Within PBEsol+DMFT, La₂NiP₂ [I4/mmm] is found to have a largest paramagnetic-state d-shell local moment at long times of 0.005 μB, a max. d-shell μ_inst of 0.578 μB and a m*/m_band of 1.005.
CaRh₂GaSi [I4mm] was studied in PBEsol+DMFT, where its largest paramagnetic-state d-shell local moment at long times equals 0.011 μB, its max. d-shell μ_inst equals 1.136 μB and its m*/m_band equals 1.042.